Calculated properties

With r2SCAN + T-matrix and Boltzmann transport, we obtain for a substitutional Te dopant in Si (N_defect = 1e20 cm^-3, charge state +2, free-carrier scattering omitted) (remark: this method missed its lab check on dopants that give free carriers) a κ_lat at 300 K with the defects modeled as pure mass disorder of 73.3 W/mK and a lattice thermal conductivity κL at 300 K including only the force-constant perturbation of the defect of 134 W/mK.
Calculations on Sn on the In site in InN (q = +1, without phonon-carrier scattering, orientational average) with PBEsol (partly with r2SCAN force constants) + T-matrix and Boltzmann transport (remark: the same calculation in r2SCAN missed its lab check on dopants that give free carriers; the defect's scattering is probably a little low; the host's gap nearly or wholly closes in this functional) yield a 300 K lattice thermal conductivity at a defect density of 1E17 cm-3 of 112 W/mK, a κL at 300 K with 1 × 10¹⁸ defects/cm³ of 112 W/mK, a lattice thermal conductivity κl (300 K, 1e19 defects/cm³) of 110 W/mK, a lattice contribution to the thermal conductivity at 300 K with 1 × 10²⁰ defects per cm³ of 94.0 W/mK and a phononic thermal conductivity at 300 K with 1 × 10²¹ defects per cubic centimetre of 53.8 W/mK.
With PBEsol (partly with r2SCAN force constants) + T-matrix and Boltzmann transport, we obtain for Co on the Si site in 4H-SiC (P6₃mc) (hexagonal Si position in the 4H lattice, charge q = -2, 3 unpaired e⁻, free-carrier scattering omitted, defects at 1E20/cm3, directional avg.) (remark: the same calculation in r2SCAN missed its lab check on dopants that give free carriers; leaves out scattering by the defect's spin or reorientation; from a small supercell, whose images affect the defect strongly) a κ_lat at 300 K with the defects modeled as pure mass disorder of 264 W/mK.
Calculations on Si on the In site in InAs (N_defect = 1e20 cm^-3, charge state +1, free-carrier scattering omitted) with HSE06 (partly with r2SCAN force constants) + T-matrix and Boltzmann transport (remark: the same calculation in r2SCAN missed its lab check on dopants that give free carriers) yield a κ_lat at 300 K with the defects modeled as pure mass disorder of 22.0 W/mK.
With HSE06 (partly with r2SCAN force constants) + T-matrix and Boltzmann transport, we obtain for P on the O site in monoclinic HfO₂ (P2₁/c) (O_3c site, defect charge +5, P relaxed to an interstitial-like position next to the vacated site, without scattering by free carriers, averaged over x, y and z) (remark: the same calculation in r2SCAN missed its lab check on dopants that give free carriers; the defect's scattering is probably a little low; the host's anharmonic force constants fit less well than usual) a 300 K lattice thermal conductivity at a defect density of 1E17 cm-3 of 13.0 W/mK, a κL at 300 K with 1 × 10¹⁸ defects/cm³ of 13.0 W/mK, a lattice thermal conductivity κl (300 K, 1e19 defects/cm³) of 12.3 W/mK, a lattice contribution to the thermal conductivity at 300 K with 1 × 10²⁰ defects per cm³ of 8.83 W/mK and a phononic thermal conductivity at 300 K with 1 × 10²¹ defects per cubic centimetre of 4.05 W/mK.
With r2SCAN + T-matrix and Boltzmann transport, we obtain for Co on the Al site in AlN (orientation-averaged, defect charge -1, spin moment 3 μB, concentration 1·10²⁰ cm⁻³, neglecting scattering by free electrons and holes) (remark: this method missed its lab check on dopants that give free carriers; the defect's scattering is probably a little low; leaves out scattering by the defect's spin or reorientation) a lattice thermal conductivity κL at 300 K for a boundary mean free path of 20 nm of 29.0 W/mK, a lattice thermal conductivity κL at 300 K for a boundary mean free path of 100 nm of 60.3 W/mK and a lattice thermal conductivity κL at 300 K for a boundary mean free path of 1000 nm of 102 W/mK.
With HSE06 (partly with r2SCAN force constants) + T-matrix and Boltzmann transport, we obtain for As at an interstitial site in cubic BN (q = +3, without phonon-carrier scattering) (remark: the same calculation in r2SCAN missed its lab check on dopants that give free carriers; the defect's scattering is probably a little low) a 300 K lattice thermal conductivity at a defect density of 1E17 cm-3 of 897 W/mK, a κL at 300 K with 1 × 10¹⁸ defects/cm³ of 837 W/mK, a lattice thermal conductivity κl (300 K, 1e19 defects/cm³) of 586 W/mK and a lattice contribution to the thermal conductivity at 300 K with 1 × 10²⁰ defects per cm³ of 240 W/mK.
Calculations on a substitutional Hf dopant in C (Fd-3m) (electrically neutral, 1x10^20 defects/cc) with r2SCAN + T-matrix and Boltzmann transport (remark: this method missed its lab check) yield a lattice thermal conductivity κL at 300 K for a boundary mean free path of 20 nm of 58.3 W/mK, a lattice thermal conductivity κL at 300 K for a boundary mean free path of 100 nm of 143 W/mK and a lattice thermal conductivity κL at 300 K for a boundary mean free path of 1000 nm of 237 W/mK.
With HSE06 (partly with r2SCAN force constants) + T-matrix and Boltzmann transport, we obtain for Hf on the Zn site in ZnInGaO₄ (R3m) (orientationally averaged, ordered configuration, +2 charge state, without scattering by free carriers) (remark: the same calculation in r2SCAN missed its lab check on dopants that give free carriers; the defect's scattering is probably a little low; the real, disordered material conducts heat much less well) a 300 K lattice thermal conductivity at a defect density of 1E17 cm-3 of 25.4 W/mK, a κL at 300 K with 1 × 10¹⁸ defects/cm³ of 25.3 W/mK, a lattice thermal conductivity κl (300 K, 1e19 defects/cm³) of 24.4 W/mK, a lattice contribution to the thermal conductivity at 300 K with 1 × 10²⁰ defects per cm³ of 19.8 W/mK and a phononic thermal conductivity at 300 K with 1 × 10²¹ defects per cubic centimetre of 11.0 W/mK.
Calculations on Sb on the Ga site in GaN (uncharged defects at 1E20/cm3, mean over crystal directions) with HSE06 (partly with r2SCAN force constants) + T-matrix and Boltzmann transport (remark: the same calculation in r2SCAN missed its lab check) yield a κ_lat at 300 K with the defects modeled as pure mass disorder of 164 W/mK and a lattice thermal conductivity κL at 300 K including only the force-constant perturbation of the defect of 109 W/mK.
With r2SCAN + T-matrix and Boltzmann transport, we obtain for Ga on the In site in InP (electrically neutral, 1x10^20 defects/cc) (remark: this method missed its lab check) a κ_lat at 300 K with the defects modeled as pure mass disorder of 46.1 W/mK and a lattice thermal conductivity κL at 300 K including only the force-constant perturbation of the defect of 49.9 W/mK.
Calculations on Zr on Zn's site in wurtzite ZnO (P63mc) (charge +2, no free-carrier scattering, 1e20 defects/cm³) with HSE06 (partly with r2SCAN force constants) + T-matrix and Boltzmann transport (remark: the same calculation in r2SCAN missed its lab check on dopants that give free carriers; the defect's scattering is probably a little low; the change in the bonds probably reaches beyond the atoms calculated) yield an in-plane (⊥ c) lattice thermal conductivity at 300 K of 35.3 W/mK and a lattice thermal conductivity along the c axis at 300 K of 30.5 W/mK.